rutile GeO2 (P42/mnm), Y on Ge's site, charge +1, spin 1, about C2v symmetry, nucleus: Y with 8 O at 2.04 to 2.85 Å, part of the defect, 2.32 Å from the atom with the most spin / HSE06 (remark: the isotropic part lacks core polarization) / yttrium-89 principal hyperfine coupling closest to zero: 4.20 MHz / intermediate-magnitude principal component of A(⁸⁹Y): 4.35 MHz / ⁸⁹Y hyperfine A-tensor eigenvalue of largest magnitude: 4.39 MHz
bixbyite yttrium oxide, substitutional Cl on the O site, charge 0, spin 1/2, about C1 symmetry, nucleus: Y with 6 O at 2.23 to 2.37 Å, 3.54 Å from the atom with the most spin / HSE06 (remark: hardly checked against measurements for such a metal; the orbital term is left out, and may be large; the isotropic part lacks core polarization) / yttrium-89 principal hyperfine coupling closest to zero: -21.5 MHz / intermediate-magnitude principal component of A(⁸⁹Y): -22.7 MHz / ⁸⁹Y hyperfine A-tensor eigenvalue of largest magnitude: -31.6 MHz
wurtzite AlN (P63mc), Ca on Al's site next to Y on Al's site, charge +1, spin 1, about Cs symmetry, nucleus: Y with 5 N at 2.13 to 2.96 Å, part of the defect, 4.67 Å from the atom with the most spin / HSE06 (remark: the isotropic part lacks core polarization) / yttrium-89 principal hyperfine coupling closest to zero: 0.03 MHz / intermediate-magnitude principal component of A(⁸⁹Y): 0.18 MHz / ⁸⁹Y hyperfine A-tensor eigenvalue of largest magnitude: 0.22 MHz